First-principles data

La3Mg (space group P4/mmm, tetragonal) | PBE | formation energy: 0.0 eV per atom
Mn6Ge11O28 (space group P-1, triclinic) | r2SCAN+U+rVV10 | volume: 11 Å³ per atom
Ga2CrSe4 (space group I-4, tetragonal) | PBE | volume: 26 Å³ per atom
Y2PtGe6 (space group Amm2, orthorhombic) | r2SCAN | formation energy: -0.6 eV per atom
Mg6SiSb2Te (space group Cmmm) | PBE | magnetic moment: 0.0 μB per atom
Na2BiSb (space group P4/mmm, tetragonal) | r2SCAN+rVV10 | density: 5.90 g/cm³ | energy above competing phases: 12 meV/atom | cohesive energy: 2.30 eV/atom | states at Fermi level: 0.38 per eV per atom
Cs2Sr9S9 (space group I4/mmm) | r2SCAN | computed band gap: 0.0 eV
Zn3N2 (space group Pn-3m, cubic) | HSE06 | computed least direct gap: 0.13 eV | density: 6.29 g/cm³; vs expt.: Zn3N2 (anti-bixbyite, Ia-3): optical gap 1.49 eV (direct; sputtered polycrystalline film with about 5 at.% oxygen, Tauc plot); Zn3N2 (cubic D5_3 type, Ia-3): density 6.22 g/cm³
NaTl2CrCl6 (space group P-3m1, trigonal) | r2SCAN+rVV10 | magnetic moment: 0.0 μB per atom
BaLaTl2 (space group Fm-3m, cubic) | r2SCAN+rVV10, from the elastic constants | longitudinal sound speed of a polycrystal: 2.71 km/s | shear sound speed of a polycrystal: 1.39 km/s | Debye temperature from the elastic constants: 140 K
ordered Hf0.5Zr0.5Co2 (space group F-43m, cubic), compare: unasked | PBE | volume in PBE: 13.64 Å³ per atom | formation energy in PBE: -0.345 eV per atom | largest moment on an atom in PBE: 0.59 μB
Ba2CoPtO6 (space group C2) | r2SCAN+U | largest atomic moment: 0.92 μB | magnetisation: 0.00 T | lead of parallel spins over the best other order: -6 meV per magnetic atom
YOs2P2 (space group I4/mmm) | PBE | density: 11.01 g/cm³ | energy above competing phases: 73 meV/atom | cohesive energy: 6.35 eV/atom | states at Fermi level: 0.36 per eV per atom
SrCuF5 (space group C2/c, monoclinic) | r2SCAN | volume: 15 Å³ per atom
SnP4F2 (space group Pm, monoclinic) | HSE06 | computed least direct gap: 1.31 eV
U2O2Cl5 (space group Cmmm) | r2SCAN+rVV10 | magnetic moment: 0.0 μB per atom